Simulation summary

## the aqueous cleavage of the Ge-O bond of Ge(OH)2F-OGe(OH)3 (a cluster model of GeO2) by OH⁻, 3 further explicit waters, etchant at 1 mol/L, an alternative to the lowest path found, associative path
LC-ωPBE-D3(BJ)/SMD//B3LYP-D4 results
remark: this method missed its lab check
ΔG‡(25 °C, largest rise from reactants or any earlier minimum): 63.0 kJ mol⁻¹

## β-Ga2O3 [C2/m], interstitial Ga, charge +2, spin 1/2, about Cs symmetry, nucleus: O with 4 Ga at 1.90 to 2.17 Å, 2.93 Å from the atom with the most spin
PBEsol on HSE06 geometries results
remark: this charge is never the stable one
¹⁷O hyperfine coupling (A_xx + A_yy + A_zz)/3: -73.7 MHz
¹⁷O anisotropic hfi parameter (A∥ − a)/2: -8.08 MHz
¹⁷O quadrupolar coupling constant C_Q: -2.43 MHz
∫(ρ↑ − ρ↓) dV over the atom's Voronoi cell: 0.061 electrons

## zincblende ZnS, sulfur divacancy (V_S–V_S), lowest-energy structure taken separately for each charge
HSE results
remark: not checked against measurements
lowest principal elastic dipole moment at charge 0 (positive sign: defect expands the lattice): -17.0 eV
intermediate principal elastic dipole component, charge 0 (sign convention: positive = expansive): -15.3 eV
largest principal value of the elastic dipole tensor in charge state 0 (positive for lattice expansion): -8.1 eV

## bare tungsten(110), reaction [C2H3O2]* + HfCp(NMe2)3 → NMe2* + [C2H3O2]Hf(C5H5)(NMe2)2* (HfCp(NMe2)3 = (cyclopentadienyl)tris(dimethylamido)hafnium) at a full inhibitor layer of acetic acid (bound by AcOH → C2H3O2* + ½ H2; 7.4 per nm²), 1.48 nm² supercell, gas pressure 10 Pa
transition-state theory on optB88-vdW//r²SCAN+rVV10 results
remark: not checked against measurements; from a constrained structure, not a true saddle; with estimated vibrations
base-10 logarithm of the unimolecular rate constant from the adsorbed state in s⁻¹ at 250 °C: -70.0

## Ta replacing Al at the (101)[010] STGB in θ-CuAl2, solute concentration at the boundary of 1 atom/0.92 nm²
RPBE results
remark: not checked against measurements; a lower structure of the clean boundary exists
solute binding energy at the most stable site relative to a substitutional site in bulk CuAl2, negative if bound: -0.13 eV

## NH3* + O* -> NH2* + OH* on N/Ti-terminated TiN (100)
optB88-vdW//rev-vdW-DF2 results
remark: not checked against measurements
reaction energy at infinite separation of the adsorbed species: 0.22 eV

## polar orthorhombic (Pca21) ZrO2 with Si on 3.12% of the cation sites, stress-free, one quasi-random Zr31SiO64 cell, uniform polarization reversal with the polar and spacer layers swapping roles
GGA-PBEsol results
remark: not checked against measurements
ferroelectric switching barrier: 24.5 meV per formula unit
energy difference between the reversed and initial states at fixed dopant positions: 0.1 meV per formula unit
spontaneous polarization P_s (half the switched charge along c): 48.9 μC/cm²

## gas-phase reaction SiF3(NHEt) → SiHF3 + HN=CHMe
ωB97M-V//PBE0-D3(BJ) results
remark: not checked against measurements
reaction enthalpy at 298 K: 165.7 kJ mol⁻¹
Δ_rG (298 K, 1 bar): 120 kJ mol⁻¹
Δ_rG (500 K, 1 bar): 88 kJ mol⁻¹
Δ_rG (700 K, 1 bar): 55 kJ mol⁻¹